| formula | symmetry | case | method | result |
|---|---|---|---|---|
| ZrTa$_3$Ga$_2$ | Fmm2, No. 42 | substitutional hafnium impurity at the tantalum site (next to 4 Ga, 8 Ta and 3 Zr), 1 out of 18 | DFT (r2SCAN) | N(E) within ~0.4 eV of E$_F$ 0.445 states/eV per atom |
| Co3In2O8 | C2/m | - | OFR2 | N(E) within ~0.4 eV of E$_F$ 0.541 states/eV per atom; spin polarization around the Fermi energy -36.80 %; highest spin magnetic moment among all atomic sites 0.326 μB |
| Ti$_4$ZnAl$_{11}$ | P4mm, No. 99 | substitutional vanadium impurity at the titanium site (site 1 of 4), 12.5% V-doped | HISS | N(E) within ~0.4 eV of E$_F$ 0.249 states/eV per atom |
| MoPd$_6$Zn | P4/mmm, No. 123 | neutral zinc antisite on the molybdenum site, calculated in a cell of 32 atoms | hybrid DFT (HSE06) | N(E) within ~0.4 eV of E$_F$ 0.427 states/eV per atom |